At the rev-vdW-DF2 level, SSe9Sn3W2 (P3m1) shows a cell volume per atom of 23.6 Å³ per atom.
According to GGA-PBEsol, GeSiTaV2Zr (Pm) has a cell volume per atom of 15.3 Å³ per atom.
According to r²SCAN, Pt3RuSi4Zr2 (P-4m2) (external pressure of 10 GPa) has a cell volume per atom of 15.3 Å³ per atom.
According to vdW-DF-C09, MoPtRh2 (Pmm2) ([010] axis strained uniaxially by +2.25%) has a cell volume per atom of 14.5 Å³ per atom.
According to rSCAN, HfMn2P2 (I4/mmm) has a cell volume per atom of 12.8 Å³ per atom.
At the GGA-PBEsol level, TiMnIrRu (F-43m) shows a cell volume per atom of 13.8 Å³ per atom.
According to GGA-PBEsol, Cd4SSe2Te (P2/m) has a cell volume per atom of 22.9 Å³ per atom.
According to HSE, B5P2AsSb2 (P1) (P1 order with 44% unlike pairs) has a cell volume per atom of 14.2 Å³ per atom.